First-principles data

* Cu1 Ga1 O8 Sn3 in No. 8, neutral V_O center (site 2 of 6), calculated in a cell of 26 atoms: r2SCAN meta-GGA mean outward NN displacement Δr around the defect 0.041 Å, maximum host-atom displacement Δr_max 0.416 Å
* Mo4 Ta4 W3 in No. 12, neutral Ta_Mo center (next to 3 Mo, 2 Ta and 3 W), calculated in a cell of 44 atoms: r2SCAN meta-GGA mean outward NN displacement Δr around the defect 0.023 Å, maximum host-atom displacement Δr_max 0.032 Å
* Cd2 Mg1 Se3 in No. 44, neutral V_Se center (next to 2 Cd and 2 Mg), calculated in a cell of 30 atoms: r2SCAN meta-GGA mean outward NN displacement Δr around the defect -0.238 Å, maximum host-atom displacement Δr_max 0.716 Å
* C3 Nb3 Ta1 V2 in No. 156, neutral Nb_Ta center, calculated in a cell of 36 atoms: r2SCAN meta-GGA mean outward NN displacement Δr around the defect 0.010 Å, maximum host-atom displacement Δr_max 0.010 Å
* Y3NiGa3Sn2 in P31m, neutral Sn vacancy, 27-atom cell: r2SCAN meta-GGA mean outward NN displacement Δr around the defect -0.109 Å, maximum host-atom displacement Δr_max 0.140 Å
* Ta3As in P1, neutral As vacancy, 32-atom cell: r2SCAN meta-GGA mean outward NN displacement Δr around the defect -0.117 Å, maximum host-atom displacement Δr_max 0.293 Å
* Cs3ReO5 in Cmcm, neutral O vacancy (site 1 of 3), 36-atom cell: HSE06 hybrid DFT mean outward NN displacement Δr around the defect 0.128 Å, maximum host-atom displacement Δr_max 0.372 Å
* Mo1 Nb3 Ta1 W3 in No. 160, neutral Nb_W center (next to 1 Mo, 4 Nb, 3 Ta and 6 W), calculated in a cell of 32 atoms: r2SCAN meta-GGA mean outward NN displacement Δr around the defect 0.014 Å, maximum host-atom displacement Δr_max 0.023 Å
* Ca2 Sn1 Zn1 in No. 123, neutral V_Sn center, calculated in a cell of 32 atoms: r2SCAN meta-GGA mean outward NN displacement Δr around the defect -0.031 Å, maximum host-atom displacement Δr_max 0.099 Å
* As1 B3 N2 in No. 119, neutral V_B center (next to 4 N), calculated in a cell of 30 atoms: r2SCAN meta-GGA mean outward NN displacement Δr around the defect 0.270 Å, maximum host-atom displacement Δr_max 0.277 Å
* Cd2 Mg2 Se1 Te3 in No. 5, neutral V_Te center (site 1 of 3), calculated in a cell of 32 atoms: r2SCAN meta-GGA mean outward NN displacement Δr around the defect -0.234 Å, maximum host-atom displacement Δr_max 0.989 Å
* Al1 As7 Ga6 in No. 44, neutral Ga_As center (site 3 of 4), calculated in a cell of 28 atoms: r2SCAN meta-GGA mean outward NN displacement Δr around the defect 0.007 Å, maximum host-atom displacement Δr_max 0.074 Å
* Fe1 Pt2 Ti1 in No. 123, neutral Fe_Ti center, calculated in a cell of 32 atoms: r2SCAN meta-GGA (remark: doubtful) mean outward NN displacement Δr around the defect -0.009 Å, maximum host-atom displacement Δr_max 0.040 Å
* C1 Ge5 Sn2 in No. 6, neutral V_Ge center (site 4 of 5), calculated in a cell of 32 atoms: r2SCAN meta-GGA (remark: doubtful: a label or description may not fit the structure that was computed) mean outward NN displacement Δr around the defect -0.571 Å
* As1 Pd2 Si1 Sr1 in No. 107, neutral V_As center, calculated in a cell of 25 atoms: r2SCAN meta-GGA mean outward NN displacement Δr around the defect 0.257 Å, maximum host-atom displacement Δr_max 0.288 Å
* Ba2 Hf1 O6 Sc1 in No. 225, neutral V_Ba center, calculated in a cell of 30 atoms: r2SCAN meta-GGA mean outward NN displacement Δr around the defect 0.068 Å, maximum host-atom displacement Δr_max 0.103 Å
* Al4 As7 Ga3 in No. 44, neutral V_Al center (site 2 of 2), calculated in a cell of 28 atoms: r2SCAN meta-GGA mean outward NN displacement Δr around the defect -0.113 Å, maximum host-atom displacement Δr_max 0.225 Å
* Hf1 Ta5 W6 in No. 12, neutral V_Ta center (site 2 of 3), calculated in a cell of 24 atoms: r2SCAN meta-GGA mean outward NN displacement Δr around the defect -0.083 Å, maximum host-atom displacement Δr_max 0.094 Å
* Ga3 Mg1 in No. 221, neutral V_Ga center, calculated in a cell of 32 atoms: r2SCAN meta-GGA mean outward NN displacement Δr around the defect -0.064 Å, maximum host-atom displacement Δr_max 0.145 Å
* Hf2Mo3Si in P63/mmc, neutral Si-on-Hf antisite, 36-atom cell: r2SCAN meta-GGA mean outward NN displacement Δr around the defect -0.002 Å, maximum host-atom displacement Δr_max 0.174 Å
* D022 NbAl₃, neutral Nb_Al center (site 2 of 2), calculated in a cell of 36 atoms: r2SCAN meta-GGA mean outward NN displacement Δr around the defect 0.005 Å, maximum host-atom displacement Δr_max 0.047 Å
* Ag6 Al1 Mg1 in No. 187, neutral V_Ag center (site 1 of 2), calculated in a cell of 24 atoms: r2SCAN meta-GGA mean outward NN displacement Δr around the defect -0.034 Å, maximum host-atom displacement Δr_max 0.093 Å
* Ga4 Mg5 Zn1 in No. 123, neutral V_Ga center (site 2 of 2), calculated in a cell of 40 atoms: r2SCAN meta-GGA mean outward NN displacement Δr around the defect -0.103 Å, maximum host-atom displacement Δr_max 0.173 Å
* TiNb3Co8 in P3m1, neutral Nb vacancy (next to 12 Co and 4 Nb), 36-atom cell: r2SCAN meta-GGA (remark: doubtful) mean outward NN displacement Δr around the defect -0.048 Å, maximum host-atom displacement Δr_max 0.228 Å
* Na2YInI6 in R3, neutral Na vacancy (site 2 of 2), 30-atom cell: HSE06 hybrid DFT mean outward NN displacement Δr around the defect 0.003 Å, maximum host-atom displacement Δr_max 0.314 Å
* As1 Ga1 In1 Sb1 in No. 1, neutral V_As center (next to 3 Ga and 1 In), calculated in a cell of 32 atoms: r2SCAN meta-GGA (remark: doubtful: a label or description may not fit the structure that was computed) mean outward NN displacement Δr around the defect -0.575 Å
* C3 Hf4 N3 Zr2 in No. 25, neutral V_N center (site 2 of 3), calculated in a cell of 24 atoms: r2SCAN meta-GGA mean outward NN displacement Δr around the defect 0.072 Å, maximum host-atom displacement Δr_max 0.123 Å
* TiPt6In in P4/mmm, neutral Ti vacancy, 32-atom cell: r2SCAN meta-GGA mean outward NN displacement Δr around the defect -0.006 Å, maximum host-atom displacement Δr_max 0.031 Å
* Cd2 Hg1 Se3 in No. 146, neutral Cd_Hg center (site 2 of 2), calculated in a cell of 24 atoms: r2SCAN meta-GGA mean outward NN displacement Δr around the defect -0.019 Å, maximum host-atom displacement Δr_max 0.022 Å
* Au4 Si4 Y3 in No. 71, neutral Au_Si center (3-fold site), calculated in a cell of 33 atoms: r2SCAN meta-GGA mean outward NN displacement Δr around the defect 0.181 Å, maximum host-atom displacement Δr_max 0.222 Å
* Bi4 In5 Sn2 in No. 10, neutral V_In center (site 2 of 3), calculated in a cell of 33 atoms: DFT (PBEsol) mean outward NN displacement Δr around the defect -0.109 Å, maximum host-atom displacement Δr_max 0.332 Å
* BaAl2Ti2O8 in P-3, neutral Ti vacancy, 26-atom cell: r2SCAN meta-GGA mean outward NN displacement Δr around the defect 0.202 Å, maximum host-atom displacement Δr_max 0.265 Å